Computed values

Task: estimate the optB88-vdW//rev-vdW-DF2 result for ring-closed C(CH₂CH₃)(SiH₃)CHCHCHCH adsorbed on the silicon-terminated (111) face of NiSi₂ (remark: the same calculation in rev-vdW-DF2 missed its lab check).
Answer: adsorption energy E_ads (negative = bound) -0.97 eV and formation energy referenced to gas-phase CH₄, SiH₄ and H₂ 6.21 eV

Task: estimate the RPBE//rev-vdW-DF2 result for the (201) surface plane of orthorhombic platinum silicide (PtSi) in Pnma, orthorhombic (outer planes as cut: Si/Si/Pt/PtSi at depths of 0.0/0.3/0.6/0.9 Å, axes: 5.7 × 3.6 × 6.0 Å) (remark: not checked against measurements).
Answer: surface energy (at mid-range chemical potentials) 1.35 J/m^2

Task: estimate the r2SCAN+rVV10 result for an adatom of Se on the Se face on free-standing monolayer MoSSe (Janus 2H).
Answer: charge state with the lowest formation energy at midgap E_F 0.00 e

Q: What does DFT (r2SCAN) give for the Si vacancy on Si/Zr-terminated C49 ZrSi2(001) (ideal cut) (remark: not checked against measurements; this ideal face wouldn't be stable in equilibrium)?
A: The Vineyard pre-exponential factor of the jump rate along [100] is 17 THz and the magnitude of the imaginary frequency at the saddle point, along [100] is 4.2 THz.

Q: What does r2SCAN+rVV10//rev-vdW-DF2 give for the reaction HCN* → CH* + N* on Rh(111) precovered with 2.0 CN per nm² (1.01 nm² cell) (remark: not checked against measurements; the slab's lower magnetic state isn't used)?
A: The reaction energy for separately adsorbed reactants and products is -0.82 eV.

Task: estimate the hybrid DFT (HSE06) result for an O interstitial paired with a Zr-for-Si substitution in quartz (SiO₂) in P3₂21, trigonal (charge +2, spin 1, about C1 symmetry, nucleus: O with 2 Si at 1.57 to 1.65 Å, 3.31 Å from the atom with the most spin).
Answer: a_iso(¹⁷O) -3.38 MHz, uniaxial hyperfine constant b of the oxygen-17 nucleus (A∥ = a + 2b) -1.36 MHz, ¹⁷O nuclear quadrupole coupling e²Qq/h -5.20 MHz, EFG asymmetry parameter η 0.31, spin density integrated over the atom's Voronoi cell 0.012 electrons and site-projected net spin of s character (PAW sphere) 0.001 electrons

Task: estimate the r2SCAN + T-matrix and Boltzmann transport result for the Mg interstitial in cubic AlAs (charge +2, no free-carrier scattering, 1e20 defects/cm³, 300 K, relaxation-time approximation) (remark: this method missed its lab check on dopants that give free carriers; the defect's scattering is probably a little low).
Answer: vibrational frequency below which modes carry 50% of the phonon heat flux 1.8 THz and phonon mean free path at 50% cumulative thermal conductivity 450 nm

Task: estimate the r2SCAN on HSE06 geometries result for antisite Zn on the In sublattice in monoclinic indium gallium zinc oxide (InGaZnO₄) in P2/m, monoclinic (Ga and Zn ordered in rows, charge 0, spin 1/2, on the In site with 6 O at a mean 2.19 Å, about C2h symmetry, nucleus: In with 6 O at 2.16 to 2.23 Å, 2.18 Å from the atom with the most spin, mean of 2 alike).
Answer: e²Qq/h of ¹¹⁵In 179 MHz and spin density integrated over the atom's Voronoi cell -0.003 electrons